Simulation summary

potassium hexachloroniobate(V) [C2/c, monoclinic] was studied in r²SCAN+rVV10, where its density equals 2.77 g/cm³, its energy above competing phases equals -22 meV/atom and its cohesive energy equals 3.74 eV/atom.

Within DFT-r2SCAN, Pd₄Ti₃Zn₄ [Immm, orthorhombic] is found to have a formation energy of -0.50 eV/atom.

Within r²SCAN+rVV10, Ni₈P₃ [R3̄c, rhombohedral] is found to have a density of 8.16 g/cm³, an energy above competing phases of -1 meV/atom, a cohesive energy of 5.01 eV/atom and a states at Fermi level of 0.37 per eV per atom.

CdMgSeTe [R3m, rhombohedral] was studied in r²SCAN+rVV10, where its net magnetic moment equals 0.00 μB/atom.

Within PBEsol, from the optical spectrum, CaF2-type cobalt disilicide (wavelength: 555, thickness: 200) is found to have a plasma energy of the free electrons of 6.46 eV. In experiments on it, the plasma energy is 5.8 eV (optical).

Within DFT-r2SCAN, CoLiMnO₄ [Imma, orthorhombic] is found to have a density of 4.76 g/cm³, an energy above competing phases of -36 meV/atom and a cohesive energy of 4.91 eV/atom.

Within a learned potential, in random cells that it relaxed and DFT didn't, stannite Cu2HgSiTe4 [I-42m] (pair: Cu Hg) is found to have an ordering energy by a learned potential, in cells that it relaxed and DFT didn't of 24 meV per atom.

InN₂Sc₃ [P6₃/mmc, hexagonal] was studied in DFT-HSE06, where its free path beyond which half of the heat is carried at 300 K by the Boltzmann equation in HSE06 equals 27.5 nm and its share of the heat-carrying phonons' scattering that is by four-phonon collisions at 300 K by the Boltzmann equation in HSE06 equals 5.7 %.

Within r²SCAN, quasi-harmonic to first order, Hf₂N₃Sc [P3̄m1, trigonal] is found to have a mean linear thermal expansion at 300 K by r2SCAN of 6.7 10⁻⁶/K, a mean linear thermal expansion from 300 to 1000 K by r2SCAN of 7.89 10⁻⁶/K, a mean Grüneisen parameter at 300 K by r2SCAN of 1.76 and a thermal pressure coefficient at 300 K by r2SCAN of 4.97 MPa/K.

Within DFT-r2SCAN, Rh3Te8 [R-3] is found to have a density of 8.02 g/cm³, an energy above competing phases of -10 meV/atom, a cohesive energy of 3.53 eV/atom and a states at Fermi level of 0.29 per eV per atom.

BiGaSn₂ [R3m, rhombohedral] was studied in r²SCAN+rVV10, where its bulk modulus equals 45 GPa.

Within r²SCAN+rVV10, As₂Cs₂V [Ibam, orthorhombic] is found to have a formation energy of -0.67 eV/atom.

Within r²SCAN+rVV10, a BaO₄Sn₃(112̄0) slab [P6̄2c, hexagonal] is found to have a surface energy of 0.61 J/m2.

GaPaRu₂ [P4/mmm, tetragonal] was studied in DFT-r2SCAN, where its formation energy equals -0.64 eV/atom.

Within DFT-r2SCAN, CsInTe₂ [I4/mcm, tetragonal] is found to have a shear modulus of 9.7 GPa and a Young's modulus of 24.4 GPa.

DyGe₂Pt₂ [I4/mmm, tetragonal] was studied in r²SCAN+rVV10, where its volume equals 18.2 Å³/atom.